Simulation summary

* wurtzite AlN:Sc with 33.3% cation substitution and Sc columns running along the c axis, single-domain configuration, supercell of Al32Sc16N48, σij = 0 for all components: DFT (PBEsol) elastic stiffness coefficient c11 (Voigt notation) 298 GPa, elastic stiffness coefficient c12 (Voigt notation) 148 GPa, elastic stiffness coefficient c13 (Voigt notation) 131 GPa, elastic stiffness coefficient c33 (Voigt notation) 203 GPa, elastic stiffness coefficient c44 (Voigt notation) 96 GPa
* barium-doped Hf0.5Zr0.5O2 in the polar Pca2_1 phase, Ba on 3.12% of cation sites with compensating V_O on 1.56% of O sites, (111) film, 0% biaxial strain, Zr16Hf15BaO63 SQS cell, single domain, axis 1 = long axis, axis 3 ∥ P (fluorite reference): DFT (r2SCAN) (remark: not checked against measurements) elastic stiffness coefficient c11 (Voigt notation) 350 GPa, elastic stiffness coefficient c22 (Voigt notation) 366 GPa, elastic stiffness coefficient c33 (Voigt notation) 370 GPa, elastic stiffness coefficient c23 (Voigt notation) 119 GPa, elastic stiffness coefficient c13 (Voigt notation) 102 GPa, elastic stiffness coefficient c12 (Voigt notation) 129 GPa
* gadolinium-doped ZrO2 in the polar Pca2_1 phase, Gd on 6.25% of cation sites with compensating V_O on 1.56% of O sites, (111) film, +1% biaxial strain, Zr30Gd2O63 SQS cell, single domain, axis 1 = long axis, axis 3 ∥ P (fluorite reference): r2SCAN+rVV10 (remark: not checked against measurements) elastic stiffness coefficient c11 (Voigt notation) 327 GPa, elastic stiffness coefficient c22 (Voigt notation) 371 GPa, elastic stiffness coefficient c33 (Voigt notation) 376 GPa, elastic stiffness coefficient c23 (Voigt notation) 126 GPa, elastic stiffness coefficient c13 (Voigt notation) 101 GPa, elastic stiffness coefficient c12 (Voigt notation) 131 GPa
* wurtzite AlN with Mg on 12.5% of the cation sites and compensating vacancies on 4.17% of the N sites, stress-free, one quasi-random Al42Mg6N46 cell, single domain: r2SCAN+rVV10 (remark: not checked against measurements) elastic stiffness coefficient c11 (Voigt notation) 337 GPa, elastic stiffness coefficient c12 (Voigt notation) 128 GPa, elastic stiffness coefficient c13 (Voigt notation) 104 GPa, elastic stiffness coefficient c33 (Voigt notation) 297 GPa, elastic stiffness coefficient c44 (Voigt notation) 102 GPa
* polar orthorhombic (Pca21) ZrO2 with Ca on 3.12% of the cation sites and Ta on 6.25% of the cation sites, stress-free, one quasi-random Zr29Ta2CaO64 cell, single domain, axis 1 the long one and 3 along the polarization as counted from fluorite: r2SCAN+rVV10 (remark: not checked against measurements) elastic stiffness coefficient c11 (Voigt notation) 367 GPa, elastic stiffness coefficient c22 (Voigt notation) 380 GPa, elastic stiffness coefficient c33 (Voigt notation) 366 GPa, elastic stiffness coefficient c23 (Voigt notation) 124 GPa, elastic stiffness coefficient c13 (Voigt notation) 108 GPa, elastic stiffness coefficient c12 (Voigt notation) 143 GPa
* scandium-doped HfO2 in the polar Pca2_1 phase, Sc on 12.5% of cation sites with compensating V_O on 3.12% of O sites, (111) film, +2% biaxial strain, Hf28Sc4O62 SQS cell, single domain, axis 1 = long axis, axis 3 ∥ P (fluorite reference): DFT (PBEsol) (remark: not checked against measurements) elastic stiffness coefficient c11 (Voigt notation) 312 GPa, elastic stiffness coefficient c22 (Voigt notation) 354 GPa, elastic stiffness coefficient c33 (Voigt notation) 353 GPa, elastic stiffness coefficient c23 (Voigt notation) 108 GPa, elastic stiffness coefficient c13 (Voigt notation) 81 GPa, elastic stiffness coefficient c12 (Voigt notation) 116 GPa
* wurtzite polymorph of ZnO with S substituting for 4.17 of every 100 anions, single-domain configuration, supercell of Zn48O46S2, σij = 0 for all components: DFT (LDA) (remark: not checked against measurements) elastic stiffness coefficient c11 (Voigt notation) 215 GPa, elastic stiffness coefficient c12 (Voigt notation) 133 GPa, elastic stiffness coefficient c13 (Voigt notation) 119 GPa, elastic stiffness coefficient c33 (Voigt notation) 234 GPa, elastic stiffness coefficient c44 (Voigt notation) 37 GPa
* polar orthorhombic (Pca21) HfO2 with Gd on 6.25% of the cation sites and compensating vacancies on 1.56% of the O sites, stress-free, one quasi-random Hf30Gd2O63 cell, single domain, axis 1 the long one and 3 along the polarization as counted from fluorite: DFT (PBEsol) (remark: not checked against measurements) elastic stiffness coefficient c11 (Voigt notation) 367 GPa, elastic stiffness coefficient c22 (Voigt notation) 376 GPa, elastic stiffness coefficient c33 (Voigt notation) 372 GPa, elastic stiffness coefficient c23 (Voigt notation) 126 GPa, elastic stiffness coefficient c13 (Voigt notation) 116 GPa, elastic stiffness coefficient c12 (Voigt notation) 147 GPa